* hydrogen-terminated silicon (111) surface (one H per topmost atom) after replacing 7.8 hydrogen atoms per square nanometer with bromine, recoil ejection of SiBr from the surface, kick along the outward normal to the group SiBr as a whole, which has 3 Si-Si bonds to the surface and whose Si lies 2.23 Å below the highest atom, 1.15 nm² cell at 0 K, one trajectory after a recoil of 16.16 eV: r2SCAN molecular dynamics kinetic energy of the SiBr along the normal (at 81.03 fs) 7.29 eV, kinetic energy of the SiBr along the normal (at 95.47 fs) 6.84 eV, kinetic energy of the SiBr along the normal (at 110.36 fs) 6.58 eV